* Sc₃Ag₂In₃ (space group No. 189): r2SCAN meta-GGA reflectance at a wavelength of 450 nm 45 %, reflectance at a wavelength of 550 nm 50 %, reflectance at a wavelength of 633 nm 56 %, reflectance at a wavelength of 650 nm 56 %
* Sc₂MgMo (space group No. 47): r2SCAN meta-GGA mean atomic volume 21.2 Å³ per atom
* C₆H₁₆N₂O₆P₂Pb (space group No. 15): r²SCAN+rVV10 K0 25 GPa
* C₁₂H₁₂O₆P₂Pb (space group No. 15): r²SCAN+rVV10 stiffness coefficient c44 18.2 GPa, stiffness coefficient c55 7.5 GPa, stiffness coefficient c66 8.2 GPa, stiffness coefficient c15 6.1 GPa, stiffness coefficient c25 -0.7 GPa, stiffness coefficient c35 0.0 GPa
* Pd₃Sn₂Ge (space group No. 11): HSE06 hybrid DFT calculated VBM–CBM gap 0.00 eV
* YPuBr₆ (space group No. 5): r²SCAN+rVV10 in-plane me* 46 m₀, m*_DOS (electrons) 16 m₀, conduction-band effective DOS at room temperature 1.6e+21 cm⁻³, ΔE to next CB (same spin) 0.05 eV, DOS effective mass m*_DOS (holes) 26 m₀, hole effective density of states (Nv) at room temperature 3.3e+21 cm⁻³
* Ca₄Ir₇Sb₆ (space group No. 229): r2SCAN meta-GGA formation energy -0.65 eV atom⁻¹
* Rh4Zn3Sn (space group P4/mmm): r2SCAN meta-GGA shear modulus 86.9 GPa, modulus of elasticity 227 GPa, Poisson ratio 0.31, mass per unit volume 10.7 g/cm3, B 195 GPa, universal anisotropic index 0.32
* BaAg5In2 (space group Immm): r2SCAN meta-GGA barium 5d density of states at the Fermi energy per eV per barium atom 0.71, silver 4d density of states at the Fermi energy per eV per silver atom 0.046, indium 5s density of states at the Fermi energy per eV per indium atom 0.074, indium 5p density of states at the Fermi energy per eV per indium atom 0.74
* Zr3BN (space group Cmcm): r2SCAN meta-GGA shear modulus 92.6 GPa, modulus of elasticity 236 GPa, Poisson ratio 0.28, mass per unit volume 6.60 g/cm3, B 175 GPa, universal anisotropic index 0.10
* LaSnSb (space group Cmcm): r²SCAN+rVV10 average QTAIM charge of La 1.37 e, average QTAIM charge of Sn -0.49 e, average QTAIM charge of Sb -0.88 e
* Sr2Pd6InGe (space group C2/m): r2SCAN meta-GGA strontium 4d density of states at the Fermi energy per eV per strontium atom 0.16, palladium 4d density of states at the Fermi energy per eV per palladium atom 0.17, indium 5s density of states at the Fermi energy per eV per indium atom 0.039, indium 5p density of states at the Fermi energy per eV per indium atom 0.43, germanium 4s density of states at the Fermi energy per eV per germanium atom 0.038, germanium 4p density of states at the Fermi energy per eV per germanium atom 0.48
* ZrNb₂Ge₂ (space group No. 127): r2SCAN meta-GGA shear modulus 103 GPa, modulus of elasticity 257 GPa, Poisson ratio 0.24, mass per unit volume 8.01 g/cm3, B 168 GPa, universal anisotropic index 0.04
* Ta₃Mo₂Ir (space group No. 65): r2SCAN meta-GGA tantalum 5d density of states at the Fermi energy per eV per tantalum atom 0.23, molybdenum 4d density of states at the Fermi energy per eV per molybdenum atom 0.35, iridium 5d density of states at the Fermi energy per eV per iridium atom 0.36
* SnGeS₃ (space group No. 14): r²SCAN+rVV10 shear modulus 15.5 GPa, modulus of elasticity 36.6 GPa, Poisson ratio 0.18, mass per unit volume 3.90 g/cm3, B 14.6 GPa, universal anisotropic index 2.1; vs expt.: density 3.879 g/cm³ (monoclinic, calculated from X-ray cell)
* Ba₂Ag₃InAl₄ (space group No. 115): r2SCAN meta-GGA average QTAIM charge of Ba 1.22 e, average QTAIM charge of Ag -1.35 e, average QTAIM charge of In -0.68 e, average QTAIM charge of Al 0.58 e
* Tb₂Fe₂Si₂C (space group No. 12): r2SCAN meta-GGA (remark: 4f levels left out) calculated VBM–CBM gap 0.00 eV
* ScIr₃Al₂ (space group No. 123): r2SCAN meta-GGA Re(ε) at 633 nm 3.0, imaginary dielectric function ε2(633 nm) 16
* C₁₃H₂₀O₆S (space group No. 2): r²SCAN+rVV10 average QTAIM charge of C 0.22 e, average QTAIM charge of H 0.10 e, average QTAIM charge of O -1.25 e, average QTAIM charge of S 2.56 e
* Li₃PuS₃ (space group No. 148): r2SCAN meta-GGA electron mass m* in the basal (ab) plane 9.4 m₀, electron effective mass along c 38 m₀
* MnTi₃(PO₄)₆ (space group No. 146): r²SCAN+U electronic DOS at the Fermi energy 0.25 per eV per atom
* La2CoAgC (space group P4/mmm): r2SCAN meta-GGA imaginary part of the dielectric constant due to interband transitions at 3 eV 8.6, imaginary part of the dielectric constant due to interband transitions at 5 eV 5.7
* CaZn₂GaAl (space group No. 44): r2SCAN meta-GGA K0 67 GPa
* Y₆Mg₂C (space group No. 12): r2SCAN meta-GGA mean atomic volume 27.7 Å³ per atom